DFT results

cubic intermetallic Zn₇Al (Fm-3m), Va_Zn⁰ defect (next to 12 Zn), 32-atom cell | r2SCAN | average outward displacement of the defect's nearest neighbors -0.050 Å | maximum host-atom displacement Δr_max 0.050 Å
monoclinic SnSi₂N₄ (Pm), Ga_Si defect (site 3 of 4), 1 in 8 | MS2 | total spin magnetic moment of the cell 1 Bohr magnetons | largest local spin magnetic moment μ_spin 0.114 Bohr magnetons